DFT results

1. CrGa₂Se₄ (space group P3̄m1, #164): rVV10 DOS near E_F (about ±0.2 eV) 0.434 states/eV per atom, near-E_F spin polarization 50.65 %, Voigt–Reuss–Hill shear modulus 13.14 GPa, E_Hill 35.35 GPa, elastic stiffness c11 68.24 GPa, elastic stiffness c12 33.10 GPa
2. Te₄AsP₃I₄ (space group P3m1, #156): DFT (LDA) (remark: doubtful) CBM effective mass 0.19 m_0